Formula  Space group  Case  Method  Remark  Result
non-crystalline In–Ga–Zn oxide with [In]:[Ga]:[Zn] = 4:2:3  -  O atom (bonded to 1 In and 2 Ga; 2.71 Å from the defect) at an O vacancy holding one H (charge -1; as H on metal; the missing O was bonded to 1 In, 1 Ga and 1 Zn; nearest metals Zn at 1.8 Å, In at 1.8 Å, In at 2.8 Å, In at 2.9 Å and Ga at 3.1 Å)  LAK on r2SCAN geometries  such values missed their lab check; a learned potential made the glass; metals trap two of the electrons, and in HSE06 such forms are almost never as stable as charge +1  C_Q (e²qQ/h) of ¹⁷O -4.04 MHz
gas-phase reaction TiEtCl3 → TiEtCl2 + Cl  -  -  a collision-limit estimate on r2SCAN-D4//PBE0-D3(BJ)  not checked against measurements  common logarithm of an upper bound on the high-pressure-limit rate constant in s⁻¹ at 200 °C -30.9; common logarithm of an upper bound on the high-pressure-limit rate constant in s⁻¹ at 300 °C -22.5; common logarithm of an upper bound on the high-pressure-limit rate constant in s⁻¹ at 400 °C -16.7
gas-phase reaction Si(OCH3)3(CH2CH2CH3) + cyclo[OSiH2OSiH2OSiH2] → Si(OCH3)2(CH2CH2CH3)(OSiH2OSiH2OSiH2OCH3)  -  second reactant: a molecular model of a siloxane ring of three Si; surface modeled: silica  PW6B95-D3(BJ)//ωB97X-D3(BJ)  not checked against measurements; a lower saddle may exist  enthalpy of the singlet transition state for step 1 of 2 relative to the separated reactants at 298 K 28.3 kJ/mol
Ge-doped, O-deficient polar orthorhombic Pca2_1 ZrO₂ with Ge on 6.25% of cation sites and uncompensated vacancies on 1.56% of O sites  -  cell relaxed to zero stress, single Zr₃₀Ge₂O₆₃ SQS, all units switched together via the tetragonal structure  r2SCAN+rVV10  this method missed its lab check; real films switch at far lower fields  intrinsic coercive field from the maximum slope of the switching path, forward 8.2 MV/cm; backward intrinsic coercive field (maximum-slope estimate from the switching path) 10.5 MV/cm
the reaction MoO2Br2* → MoO2Br* + Br* on Mo(110) precovered with 3.6 Br per nm²  -  1.12 nm² cell  r2SCAN+rVV10//rev-vdW-DF2  the same calculation in rev-vdW-DF2 missed its lab check on clean surfaces' barriers; the saddle has no imaginary mode on a rigid slab; the layer rearranges into a higher form than its reference, and a lower one may exist  E_TS relative to the gas-phase reactant -4.98 eV; change in transition-state energy from the clean surface, with both energies relative to the gas 0.77 eV
palladium silicide  P6̄2m, No. 189  one N atom captured by the Si monovacancy, the lowest of the inequivalent Si sites, N next to 1 Si and 3 Pd, host Si displaced off the lattice sites, including the vacancy's formation, N taken from N2 gas, removed Si referred to the pure element  r2SCAN  not checked against measurements; the whole cell distorts, so it may depend much on the cell's size  E_sol (no ZPE) 3.65 eV; zero-point-corrected energy of solution ΔE_sol 3.65 eV
gaseous Ir(EtCp)(C2H4)  -  name: (ethylcyclopentadienyl)(ethylene)iridium  binary-encounter-Bethe (BEB) theory on Hartree-Fock orbitals with an ωB97M-V threshold  not checked against measurements; Hartree-Fock's electronic state may differ from DFT's  total electron ionization (EI) cross-section maximum 27.6 Å²; electron kinetic energy at the ionisation cross-section peak (E_peak) 74 eV
amorphous In-Ga-Zn oxide (In:Ga:Zn = 2:2:1)  -  Zn atom (bonded to 4 O; 3.08 Å from the defect) at interstitial H (charge +1; as a hydroxyl; nearest metals Zn at 2.3 Å, Zn at 2.5 Å, In at 2.7 Å, Ga at 2.9 Å and Ga at 3.0 Å)  r2SCAN  such values missed their lab check; a learned potential made the glass; includes a lasting rearrangement of the glass  nuclear quadrupole coupling constant C_Q of ⁶⁷Zn -20.6 MHz; η_Q 0.26
second intermediate in the aqueous cleavage of the Hf-O bond of Hf(OH)3-OHf(OH)3 (a cluster model of HfO2) by H2O2 (keeping its O-O bond)  -  3 further explicit waters, etchant at 1 mol/L, a path on which the metal first binds the new group; at this point: with the bond whole and a new group other than water on the metal  B3LYP-D4/C-PCM  -  Hf(central)–O(leaving) bond length 2.170 Å
GeCl₂⁻ + O dissociation channel of isolated GeOCl₂⁻  -  -  ωB97M-V//ωB97X-D3(BJ)  not checked against measurements  dissociation energy at 0 K 4.33 eV
non-crystalline In–Ga–Zn oxide with [In]:[Ga]:[Zn] = 1:2:1  -  O atom (neighbours Ga at 1.86 Å (which has 3 O), Ga at 1.89 Å (5 O), Zn at 1.93 Å (4 O); 2.48 Å from the defect) at an O vacancy (charge 0; the missing O was bonded to 2 Ga and 1 Zn; nearest metals Ga at 1.5 Å, Ga at 1.6 Å, Zn at 2.1 Å, Zn at 3.4 Å and Ga at 3.5 Å)  HSE06 ΔSCF on r2SCAN geometries  not checked against measurements; a learned potential made the glass  O 1s binding energy relative to the average for oxygen in the defect-free film -0.14 eV
uncovered (111) face of rhodium  -  surface Rh atom (bonded to 9 Rh, and to Cl and Zr of the adsorbate; 0.1 Å above the adsorbate-free surface's top heavy atom; one of 3 alike) beside intact adsorbed ZrCl4, coverage 1.01 × 10¹⁴ cm⁻²  r2SCAN ΔSCF on r2SCAN+rVV10 geometries  its lab check passed, but had no case like this  Rh 3d5/2 core-level binding energy relative to E_F (calibrated against one experimental peak) 306.92 eV; Rh 3d5/2 CLS relative to the substrate component -0.30 eV; Rh 3d5/2 CLS in the initial-state approximation, relative to the substrate peak -0.38 eV; final-state (screening) contribution to the Rh 3d5/2 binding energy shift from the substrate line 0.08 eV
SiO2 on relaxed Si0.5Ge0.5(001)  -  model's 72 O atoms bonded to two Si in the amorphous SiO2 in a stack  PBEsol on HSE06 geometries  atoms' shifts narrowly missed their lab check; one small model of the interface; the alloy is an ordered stand-in  average initial-state O 1s core-level shift relative to the mean binding energy inside the amorphous SiO₂ -0.02 eV; min. initial-state O 1s CLS (vs. a-SiO₂ interior average) -0.28 eV; maximum initial-state O 1s core-level shift relative to the mean line inside the amorphous SiO₂ 0.23 eV
elementary step CH₃C(CH)CH₃* → CH₃C(CH)CH₂* + H* on Si-terminated MoSi₂(101̄1) (hexagonal phase)  -  -  harmonic transition-state theory on rev-vdW-DF2  this method missed its lab check on barriers; the barrier may be too low, as DFT didn't follow the whole path  log10 of the forward rate constant in s⁻¹ at 200 °C 3.0; log10 of the forward rate constant in s⁻¹ at 300 °C 4.7; log10 of the forward rate constant in s⁻¹ at 400 °C 6.0; log10 of the backward rate constant in site⁻¹ s⁻¹ at 300 °C and unit coverages 1.6
gas-phase dissociative electron attachment e⁻ + Si(NMe2)(OMe)2 → Si(NMe2)(OMe) + OCH3⁻  -  -  ωB97M-V//ωB97X-D3(BJ)  not checked against measurements  thermochemical threshold at 0 K 1.11 eV
a-In-Ga-O (cation ratio In:Ga = 3:1)  -  Ga atom (bonded to 4 O at 1.83 to 1.90 Å), quenched, defect-free, sample ID 1  r2SCAN  such values missed their lab check; a learned potential made the glass  ⁷¹Ga NMR quadrupolar coupling parameter C_Q 35.2 MHz; η_Q 0.18
clean (111) facet of Cu  -  reaction HfCl4 → HfCl3* + Cl* at a full inhibitor layer of butylphosphonic acid (bound by BuPO3H2 → PC4H10O3* + ½ H2; 5.4 per nm²), less one molecule per cell,, surface cell area 1.48 nm²  r2SCAN+rVV10  not checked against measurements; from a constrained structure, not a true saddle; the inhibitors move aside, over an unknown barrier; the reference layer relaxed to a lower form; the top may be a constrained point on the way into the layer  apparent activation energy relative to the separated reactants 0.30 eV; TS energy on the inhibited surface relative to that on the uninhibited surface, each at its best site 1.41 eV
non-crystalline In–Ga–Zn oxide with [In]:[Ga]:[Zn] = 3:2:1  -  O atom (bonded to 3 In; 2.86 Å from the defect) at an O vacancy (charge +2; the missing O was bonded to 2 In and 1 Ga; nearest metals In at 2.2 Å, Ga at 2.3 Å, In at 2.6 Å, In at 3.0 Å and Ga at 3.4 Å)  r2SCAN  such values missed their lab check; a learned potential made the glass  C_Q (e²qQ/h) of ¹⁷O 5.30 MHz; η_Q 0.07
amorphous SiO₂ with 4.1 OH/nm²  -  reaction [C7H17NO2Si]H* + MoCl5 → [C7H17NO2Si]MoCl4* + HCl at a full inhibitor layer of (3-aminopropyl)triethoxysilane (bound by APTES + H* → SiC7H18NO2* + C2H6O; 1.4 per nm²), less one molecule per cell,, surface cell area 1.45 nm², p = 10 Pa  transition-state theory on rev-vdW-DF2//r2SCAN+rVV10  not checked against measurements; an unconfirmed saddle; one patch of a glass that a learned potential made; the separated products may be too high; the slab has a lower form; with estimated vibrations  log10 of the site-normalized net reaction rate in s⁻¹ at 250 °C, with competing channels neglected -2.5; log10 of the site-normalized net reaction rate in s⁻¹ at 400 °C, with competing channels neglected -2.1; log10 of the site-normalized net reaction rate in s⁻¹ at 550 °C, with competing channels neglected -1.9
N/RuAl(110) with 16.0 N atoms nm⁻² adsorbed on the originally clean surface  -  1.00 nm² supercell  r2SCAN+rVV10  a rebuilt layer, which a real surface needn't reach; r2SCAN+rVV10's magnetism here may be an artefact  initial-state mean Bader charge of the surface ruthenium atoms that go on to bond 2 added N -1.94 e; Q_Bader (mean, after modification) of surface Ru bonded to 2 added N -0.54 e; average initial length of the Ru–Al back bonds left unbroken by the modification, for surface Ru atoms that bond to 2 added N 2.574 Å; post-modification average Ru–Al back-bond distance (unbroken bonds) at surface Ru sites with 2 added N 2.646 Å
the gas-phase dissociative electron attachment e⁻ + pyrrole → C4H4N (SMILES C1=C[N]C=C1) + H⁻  -  -  ωB97M-V//ωB97X-D3(BJ)  not checked against measurements  thermochemical threshold at 0 K 3.27 eV
bixbyite indium oxide  Ia3̄, No. 206  tin–oxygen complex (Sn(In)–Oᵢ), charge +1, on the In site with 6 O at 2.13 to 2.23 Å, atom: In with 7 O at 2.15 to 2.23 Å, 2.2 Å from the defect  r2SCAN  -  QTAIM atomic charge of In in the ground state 1.98 e; change in In Bader charge relative to the perfect crystal 0.05 e
aqueous silicon–hydrogen bond oxidation in the SiH(SiH₃)₂–H cluster model of Si with H₂O₂ as the oxidizer  -  explicit solvation by 3 extra waters, 1 molar etchant, oxidation in more than one elementary step  ωB97M-V/SMD//B3LYP-D4  this method missed its lab check; in ωB97M-V/SMD it lies below a neighboring minimum, so is no barrier from that side  G(TS1) − ΣG(isolated reactants) at 25 °C (Si–O bond formation and 2 H transfers) 108.8 kJ/mol
NH2 adsorbed on Ru(0001) precovered with 2.9 tmm per nm²  -  1.02 nm² cell, tmm: trimethylenemethane  optB88-vdW//rev-vdW-DF2  the same calculation in rev-vdW-DF2 missed its lab check on clean surfaces  formation energy ΔE_f with respect to gaseous NH₃ and H₂ -0.24 eV; weakening of adsorption relative to the clean surface (positive if weaker) 0.50 eV